First-principles data

When Cr on C's site in 4H-SiC in P63mc (4H polytype, quasi-cubic (k) C site, neutral, 2 unpaired electrons, Cr relaxed off the site, like an interstitial beside a vacancy, averaged over directions) is calculated with PBEsol (partly with r2SCAN force constants) + T-matrix and Boltzmann transport (remark: the same calculation in r2SCAN missed its lab check; leaves out scattering by the defect's spin or reorientation; from a small supercell, whose images affect the defect strongly), the n_defect for a 10% reduction in κL at room temperature is 1.9e+18 cm^-3 and the n_defect for a 50% reduction in κL at room temperature is 3.5e+19 cm^-3.